elementary step MoO(C2H4)Cl2* + * → MoOCl2* + C2H4* on Mo(110) | optB88-vdW//rev-vdW-DF2 (remark: this method puts whole depositions too far uphill) | ΔE_rxn (species adsorbed separately): -0.16 eV
reaction Al(N(CH3)2)(iPr-amd)* → Al(iPr-amd)* + N(CH3)2* on Al/Ni-terminated NiAl(110), iPr-amd: N,N'-diisopropylacetamidinate | rev-vdW-DF2 (remark: this method puts whole depositions too far uphill) | ΔE_rxn (species adsorbed separately): 0.70 eV
single Rh adatom on uncoated AlN(10-10) | transition-state theory on PBEsol with r²SCAN+rVV10's prefactor (remark: the same calculation in r2SCAN+rVV10 missed its lab check on barriers) | surface-diffusion hop rate per path, lowest-barrier direction, 25 °C: 36 s⁻¹ | surface-diffusion hop rate per path, lowest-barrier direction, 100 °C: 5300 s⁻¹ | surface-diffusion hop rate per path, lowest-barrier direction, 250 °C: 1.6e+06 s⁻¹ | surface-diffusion hop rate per path, lowest-barrier direction, 400 °C: 3.6e+07 s⁻¹
corundum (Al2O3), Ca-for-Al substitution, net spin 3 μB at charge +2 and 2 μB at charge +1 | HSE06 hybrid DFT (remark: the spin is unsure) | generalized coordinate change ΔQ, charge states +2/+1: 1.68 amu^½ Å | largest atomic displacement between the +2 and +1 charge states: 0.17 angstrom
amorphous In-Ga-Zn-O (In:Ga:Zn = 1:3:2), O atom (bonded to 1 In, 1 Ga and 1 Zn; to 1 In, 1 Ga and 2 Zn without the defect; 2.49 Å from the defect) at an O vacancy holding one H (charge -1; as H on metal; the missing O was bonded to 2 In, 1 Ga and 1 Zn; nearest metals In at 2.0 Å, In at 2.2 Å, Ga at 2.2 Å, Zn at 2.3 Å and Ga at 3.5 Å) | LAK on r²SCAN geometries (remark: such values missed their lab check; a learned potential made the glass; metals trap two of the electrons, and in HSE06 such forms are almost never as stable as charge +1) | ¹⁷O quadrupole coupling C_Q (eQV_zz/h): 4.16 MHz
H-terminated Si0.5Ge0.5(100)-(2×1) (one H per dimer atom), reaction Ge-H* + SiH2Cl2 → Ge-Cl* + SiH3Cl, 1.22 nm² cell | optB88-vdW//r²SCAN+rVV10 (remark: not checked against measurements; one random arrangement of the alloy) | reaction energy from the separated reactants to the adsorbed products: -0.27 eV | energy of the separated products relative to the separated reactants: 0.05 eV | desorption energy of the gaseous by-product: 0.32 eV
reaction TiBr4* + Si* → TiBr3* + SiBr* on Si-terminated C54-TiSi2(111) | harmonic transition-state theory on RPBE//rev-vdW-DF2 (remark: the surface itself rearranges; the barrier may be too low, as DFT didn't follow the whole path) | log10 of the forward rate constant in site⁻¹ s⁻¹ at 200 °C and unit coverages: 10.1 | log10 of the forward rate constant in site⁻¹ s⁻¹ at 300 °C and unit coverages: 10.5 | log10 of the forward rate constant in site⁻¹ s⁻¹ at 400 °C and unit coverages: 10.8
gaseous CH3C≡CH⁺, doublet, cation of: propyne | ωB97X-D3(BJ) | minimum C-H bond length: 1.077 angstrom | maximum C–H bond length: 1.111 angstrom | smallest carbon-carbon bond distance: 1.243 angstrom | length of the longest carbon–carbon bond: 1.418 angstrom
amorphous-phase Ga2O3, Ga atom (neighbours O at 1.93, 1.94, 1.98, 2.03 and 2.12 Å; nearest metal Ga at 2.99 Å; 4.5 Å from the defect) at an O vacancy (charge +1; the missing O was bonded to 3 Ga; nearest metals Ga at 1.7 Å, Ga at 1.9 Å, Ga at 2.1 Å, Ga at 3.0 Å and Ga at 3.5 Å) | LAK on r²SCAN geometries (remark: not checked against measurements; a learned potential made the glass; the isotropic part lacks core polarization; this form is never the stable one in HSE06) | isotropic component of the ⁶⁹Ga hyperfine coupling tensor: 83.0 MHz | smallest-magnitude principal value of the ⁶⁹Ga hyperfine tensor: 79.0 MHz | ⁶⁹Ga HFC tensor principal value of intermediate magnitude: 79.0 MHz | largest-magnitude ⁶⁹Ga A-tensor principal component: 92.0 MHz
SiF2N(CH3)2 adsorbed on the Ni/Si-terminated NiSi(111) surface | rev-vdW-DF2 | adsorbate net charge from Bader charge analysis: -0.20 e | work function change upon adsorption at one adsorbate per 1.16 nm²: -0.44 eV | upper end of the adsorbate's harmonic vibrational spectrum: 3048 cm⁻¹
Pt (Fm-3m), coherent twin boundary on (111) | LDA on r²SCAN geometries (remark: not checked against measurements) | planar fault energy: 162 mJ/m²
amorphous In-Ga mixed oxide with a molar In-to-Ga ratio of 1:2, O atom (bonded to 2 In and 1 Ga; 3.62 Å from the defect) at interstitial H (charge -1; as a hydroxyl; nearest metals In at 2.6 Å, In at 2.8 Å, Ga at 2.9 Å, Ga at 3.0 Å and Ga at 3.4 Å) | r2SCAN meta-GGA (remark: not checked against measurements; a learned potential made the glass; metals trap two of the electrons, and in HSE06 such forms are almost never as stable as charge +1; without the cell's charged background, about 0.2 eV higher per unit of positive charge; with the core hole its sign may differ) | O 1s binding energy shift in the initial-state approximation, relative to the O mean in the pristine film: -0.23 eV | initial-state oxygen 1s core-electron binding energy minus that of the same atom without the defect: -0.30 eV
stack of α-In2Se3-type In2S3 (fourfold side up), α-In2Se3-type In2S3 (fourfold side up) and α-In2Se3-type In2S3 (fourfold side down) (bottom to top) in AcBbA BaCcB CaAbC stacking, sites lettered from the bottom, anions in capitals | DFT-LDA (remark: not checked against measurements; rough, as the gap is nearly or fully closed) | electrostatic potential offset between vacuum plateaus (top minus bottom): 1111.1 mV | 2D sheet polarization normal to the plane (positive toward the top): 9.838 pC/m
monoclinic ZrO2 (P21/c), Bi on Zr's site, charge +1, atom: Bi with 7 O at 2.08 to 2.33 Å, part of the defect | r²SCAN ΔSCF (remark: such values missed their lab check, which had only other elements; the frozen core may make Bi's shifts too large) | Bi 4f core-level shift with respect to Bi_Zr in the -1 charge state: 1.35 eV | initial-state Bi 4f binding-energy shift with respect to the Bi_Zr defect with charge -1: 1.62 eV | final-state contribution to the Bi 4f core-level shift relative to Bi on the Zr site in charge state -1: -0.27 eV
SiMe2(NMe2)2 adsorbed on TiN(111), with a full layer of O in the places of the next N, coverage 1.08 per nm², intact | vdW-DF2 (remark: an idealized termination; a bond of the surface opens) | shortest adsorbate–surface N–Ti distance: 2.34 angstrom
CCHC* dissociation into CHC* and C* on Rh(211) | harmonic transition-state theory on RPBE//rev-vdW-DF2 | log₁₀ of the forward rate constant kf (s⁻¹) at 200 °C: 1.3 | log₁₀ of the forward rate constant kf (s⁻¹) at 300 °C: 3.4 | log₁₀ of the forward rate constant kf (s⁻¹) at 400 °C: 4.9 | log10 of the reverse rate coefficient in s⁻¹ per surface site at 300 °C, for unit coverages of the reacting species: -4.3
the aqueous cleavage of the Zr-O bond of Zr(OH)3-OZr(OH)3 (a cluster model of ZrO2) by H2SO4, 3 further explicit waters, etchant at 1 mol/L, its parts already together, a path on which the metal first binds the new group | ωB97M-V/SMD//B3LYP-D4 (remark: this method missed its lab check; in ωB97M-V/SMD it lies below a neighboring minimum, so is no barrier from that side; includes the metal's uptake of water; the metal may hold too few waters; forms with a further bridge, which can be much lower, were left out) | Gibbs energy ΔG of transition state 2 (transfer of hydrogen) relative to the infinitely separated reactants at 25 °C: -128.7 kJ mol⁻¹
the gas-phase dissociative electron attachment e⁻ + MoO2(OH) → MoO(OH)⁻ + O | r²SCAN-D4//ωB97X-D3(BJ) (remark: not checked against measurements) | thermochemical threshold at 0 K: 5.75 eV
alpha-quartz SiO2, Ag-for-Si substitution, in its lowest form at each charge | DD-r²SCAN (remark: not checked against measurements) | relaxation volume ΔV_rel of the 0 charge state: 13.0 Å³
Fe-substituted wurtzite GaN (8.33% cation-site substitution), stress-free, one quasi-random Ga44Fe4N48 cell | r2SCAN meta-GGA (remark: the same calculation in r2SCAN+rVV10 missed its lab check) | high-frequency relative permittivity ε∞ perpendicular to c: 5.74 | optical dielectric constant along the c-axis: 5.92
two-atom system of uncharged He and Pt in free space, lowest electronic state found, head-on collision, by centre-of-mass energy | scalar-relativistic PBE0 (remark: not checked against measurements; lacks spin-orbit coupling, which matters here) | minimum approach distance at an energy of 1 eV: 1.480 angstrom | minimum approach distance at an energy of 3 eV: 1.285 angstrom | minimum approach distance at an energy of 10 eV: 1.080 angstrom | minimum approach distance at an energy of 30 eV: 0.882 angstrom | minimum approach distance at an energy of 100 eV: 0.660 angstrom
the Σ83 (735)[11-2] symmetric tilt grain boundary in diamond-cubic Si | r2SCAN meta-GGA (remark: not checked against measurements) | interfacial energy of the grain boundary: 0.866 J m-2 | grain-boundary free volume per unit area: 0.19 angstrom
single Sn atom adsorbed on free-standing puckered SnS monolayer | r²SCAN+rVV10 (remark: an unsure charge correction; such values missed their lab check) | (-2/-1) thermodynamic transition level above the valence band edge: 1.75 eV | (-2/-1) thermodynamic transition level below the conduction band edge: 0.12 eV | charge-state transition energy E(-1/-2) on the absolute vacuum scale: -3.21 eV
gaseous InMe(NEtMe), name: (ethylmethylamido)(methyl)indium | ωB97M-V without VV10//ωB97X-D3(BJ) (remark: not checked against measurements) | static isotropic electronic polarizability α_iso: 16.3 Å³